Calculated properties

amorphous HfO2 between Ti3AlC(001) electrodes, Al atom (bonded to 1 O at 1.84 Å and 8 Ti at 2.67 to 3.21 Å; bonded to the added O; 4.1 Å into the electrode from the electrode's outer plane) at interstitial O (4.0 Å into the electrode from the electrode's outer plane) in a stack | PBEsol ΔSCF on r2SCAN geometries (remark: atoms' shifts narrowly missed their lab check; one small model of the interface; the stack's own moments are left out) | Fermi-level-referenced Al 2p binding energy (calibrated with one measured line): 72.89 eV
a-Al2O3 between two TaN(001) contacts, Al atom (bonded to 4 O at 1.78 to 1.90 Å and 1 N at 1.95 Å; 2.4 Å into the amorphous Al2O3 from the electrode's outer plane) in a stack | r2SCAN ΔSCF (remark: atoms' shifts narrowly missed their lab check; one small model of the interface; the stack has a lower, rebuilt form; the oxide's binding energies are probably too high) | Fermi-level-referenced Al 2p binding energy (calibrated with one measured line): 75.92 eV